compound  space group  case  method  remark  result  experimental value
iron lead tantalum oxide (FePb₂TaO₆)  No. 225  -3% uniaxial strain along [001]  DFT-PBE  not the ground state  volume 13.1 Å³ per atom  -
B₂C₂HgLi  No. 164  at 4 GPa  PBE+D3(BJ)  -  volume 9.8 Å³ per atom  -
copper (Cu)  No. 225  -  DFT-PBE  -  bulk modulus 146 GPa  bulk modulus = 131 GPa
GeO₆PbZn₂  No. 146  -  MACE-MPA-0 (machine-learned potential)  -  volume 11.4 Å³ per atom  -
yttrium aluminum oxide (YAl₃O₆)  No. 8  on the lattice of ScAl3O6  DFT-PBE  -  calculated band gap 4.20 eV  -
aluminum bismuth oxide (AlBiO₄)  No. 152  -  DFT-PBEsol  -  density 5.416 g/cm³; mean distance to the nearest neighbour 1.808 Å; lattice constant a 5.129 Å; lattice constant c 12.11 Å; shortest distance from Bi to another atom 1.997 Å  -
ordered Hf₀.₅Zr₀.₅O₂  No. 65  -  SevenNet-0 (machine-learned potential)  -  energy relative to the Pc structure 10.38 meV/atom  -
HgZnSeTe  P2  +1.5% biaxial strain in the (001) plane  DFT-PBEsol  -  longest distance from Zn to its first shell of neighbours 2.809 Å; strain normal to the (001) plane -1.546 %  -
Al₃As₂GaP₂  No. 160  -  DFT-PBEsol  -  hole mass (harmonic mean over directions) 0.215 m_e  -
GeHf₃O₈  No. 5  -  DFT-PBEsol  -  lattice constant a 8.702 Å; lattice constant b 8.702 Å; lattice constant c 8.707 Å; density 3.708 g/cm³; mean distance to the nearest neighbour 1.851 Å; β of the conventional cell 90.00 °  -
zinc-blende boron arsenide  -  -  GLLB-SC  -  calculated smallest direct gap 3.845 eV  smallest direct gap = 4.12 eV (298 K, ellipsometry)
As₂O₈Pb₃  No. 5  -  DFT-PBEsol  -  mean electron effective mass 1.22 electron masses  -
WPCl  P-6m2  -  LDA (VWN)  -  calculated band gap 0.00 eV  -
Zn-Au-Ag compound ZnAuAg₂  No. 25  -  DFT-PBE  -  density 11.62 g/cm³; mean distance to the nearest neighbour 2.848 Å; lattice constant a 2.944 Å; lattice constant b 4.637 Å; lattice constant c 5.003 Å; mean distance from the Zn site to its 12 nearest neighbours 2.887 Å  -
Ge₆O  No. 162  at 5 GPa  DFT-r2SCAN  doubtful: the k-mesh, or the interpolation on it, may be too coarse  density of states within about 0.2 eV of the Fermi level 0.440 states/eV per atom  -
TaNbC  P3m1  -  WC  -  volume 13.8 Å³ per atom  -